rev-vdW-DF2 gives a two-dimensional crystal of SnGe5S3Se3 (remark: doubtful: it includes the strain energy of another functional's geometry) a mixing energy relative to isostructural Sn2SSe and Ge2SSe sheets of -2.750 meV/atom.